{"compound": "TaO(PO4)", "space_group": "Pnma, #62", "method": "r2SCAN meta-GGA", "remark": "has imaginary modes", "electronic permittivity": 3.41, "refractive index": 1.85, "birefringence": 0.083, "reflectance below the gap": 0.089, "electronic polarisability [Å³ per formula unit]": 10.9, "highest polar longitudinal frequency [cm-1]": 1251}